compound; space group; system; method; remark; result
pristine (100) surface of TiN; -; "reaction GaMe3 → C3H8Ga* + H* (by C-H scission, with the H going to the surface's N; GaMe3 = trimethylgallium), 1.16 nm² supercell"; RPBE//r²SCAN+rVV10; not checked against measurements; energy of the adsorbed products relative to the separated reactants 1.46 eV
aqueous-phase hydrolysis of the Si-N linkage by H3O⁺ in the Si(CH3)2(NH2)-NHSiH3 cluster representing SiCN; -; 1 M etchant, 3 more waters treated explicitly, associative channel; LC-ωPBE-D3(BJ)/SMD//B3LYP-D4; this method missed its lab check; "ΔG(separated reactants → reactant complex) at 25 °C -27.8 kJ mol⁻¹; free energy of TS1 with respect to the isolated reactants at 25 °C (Si–O formation with 2 H transfers) 20.3 kJ mol⁻¹; free-energy difference at 25 °C (first intermediate, an adduct, minus separated reactants) 11.7 kJ mol⁻¹; Gibbs free energy of the second transition state (H transfer) relative to the separated reactants at 25 °C 11.5 kJ mol⁻¹; ΔG of the second intermediate vs. separated reactants (adduct, 25 °C) -41.3 kJ mol⁻¹; G(TS3, Si-N breaking) − ΣG(isolated reactants) at 25 °C -26.8 kJ mol⁻¹"
fluorinated monoclinic HfO2(-111), with 18.3 F per nm²; -; "surface Hf atom (bonded to 5 F and 3 O; 2.0 Å below the adsorbate-free surface's top heavy atom) beside intact adsorbed acetylacetone (enol), coverage 0.76 per nm²"; r²SCAN on r²SCAN+rVV10 geometries; "the surface is metastable, as it has a lower form; a bond of the surface opens"; "Q_Bader of Hf (ground state) 2.72 e; Hf Bader charge (core-hole state, incl. hole charge) 2.90 e"
reduced-density amorphous InGaZnO4 (ρ = 5.53 g cm⁻³); -; "O atom (bonded to 1 In, 1 Ga and 1 Zn; to 1 In, 1 Ga and 2 Zn without the defect; 2.33 Å from the defect) at an O vacancy holding one H (charge +1; as H on metal; the missing O was bonded to 1 In, 2 Ga and 1 Zn; nearest metals Ga at 1.7 Å, In at 2.5 Å, Ga at 2.6 Å, Zn at 2.7 Å and Ga at 3.4 Å)"; r2SCAN meta-GGA; "not checked against measurements; a learned potential made the glass; without the cell's charged background, about 0.2 eV higher per unit of positive charge; with the core hole its sign may differ"; "O 1s BE shift (initial state only) vs. mean O BE of the defect-free film -0.27 eV; initial-state O 1s core-level binding energy shift relative to the same atom in the defect-free structure -0.12 eV"
S adsorbed on clean Mo(100), coverage 10.1 nm⁻²; -; 0.79 nm² surface cell; r²SCAN+rVV10; r2SCAN+rVV10's magnetism here may be an artefact; "pre-modification mean Bader charge of surface Mo that becomes bonded to 4 added S -0.10 e; mean net atomic charge (Bader) after modification, surface Mo with 4 added S neighbors 0.70 e; mean Mo–Mo back-bond length before modification, for back bonds that stay intact, surface Mo bonded to 4 of the added S 2.713 angstrom; ⟨d(Mo–Mo)⟩ of the intact back bonds after modification for surface Mo bonded to 4 of the added S atoms 2.923 angstrom"
SrNi2Al9; P6/mmm; relaxed using the r2SCAN functional; r²SCAN + Boltzmann transport with a constant relaxation time; "this method missed its lab check on Hall coefficients for a constant mean free path; the mean Hall coefficient's sign depends on the scattering that is assumed"; "low-field Hall coefficient R0 for H ∥ a at T = 295 K 4.98 ×10⁻¹⁰ m³/C; RH (ordinary, B → 0, B ∥ c, T = 295 K, negative if electron-like) 0.945 ×10⁻¹⁰ m³/C; ordinary Hall coefficient R0 in the weak-field limit at 295 K, averaged over directions (negative for electron-like carriers) 3.64 ×10⁻¹⁰ m³/C"
CH3CH(CH3)CH3(ads) on CoAl(110) with Al/Co termination; -; -; rev-vdW-DF2; -; "internal C-C bond length of the adsorbate 1.52 angstrom; d(C–H) in the adsorbate 1.14 angstrom"
Al(N(CH3)2)(acac)* decomposition to Al(N(CH3)2)* + acac* over Al3Sc(111) (Al/Sc-terminated); -; acac: acetylacetonate; harmonic transition-state theory on RPBE//rev-vdW-DF2; DFT didn't follow the whole path; "log10 of the forward rate constant in s⁻¹ at 200 °C -0.5; log10 of the forward rate constant in s⁻¹ at 300 °C 1.9; log10 of the forward rate constant in s⁻¹ at 400 °C 3.6; log10 of the backward rate constant in site⁻¹ s⁻¹ at 300 °C and unit coverages 1.6"